Simulation summary

- titanium ruthenium carbide Ti$_{5}$Ru$_{2}$C$_{3}$ (R$\bar{3}$m, rhombohedral): PBEsol density of states within about 0.4 eV of the Fermi energy 0.546 states/eV per atom
- USi3 (Pm-3m), (111) surface, 11.5 Å film: r2SCAN+rVV10 specific surface energy 1.75 J m-2
- o-TmMnO$_{3}$(001) surface, 5.2 Å thick film: PBEsol vacuum work function 4.97 eV
- Y2Pd6B (P4/mmm), neutral Pd vacancy (13-fold site), 36-atom cell, from the pure elements: optB88-vdW (remark: doubtful: it includes the strain energy of another functional's geometry) energy of formation 1.83 eV
- intermetallic MgLaScIn (F$\bar{4}$3m, cubic), neutral scandium antisite on the lanthanum site, supercell size: 32 atoms: r2SCAN density of states within about 0.4 eV of the Fermi energy 0.746 states/eV per atom
- intermetallic MnIr$_{3}$Al$_{2}$(10$\bar{1}$0) surface (P$\bar{3}$m1, trigonal), 3.7 Å thick film: PBEsol density of states within about 0.2 eV of the Fermi energy 0.997 states/eV per atom, spin polarisation near the Fermi level 31.77 %, maximum local spin moment 3.226 μ_B
- Pt$_{3}$SSe$_{2}$Te$_{3}$ (Cm, monoclinic), neutral selenium antisite on the tellurium site (site 1 of 3), supercell size: 27 atoms: HISS density of states within about 0.4 eV of the Fermi energy 0.147 states/eV per atom
- δ-Al$_{3}$Ni$_{2}$, scandium on the aluminum site (6-fold site), site fraction 1/18: HSE06 density of states within about 0.4 eV of the Fermi energy 0.235 states/eV per atom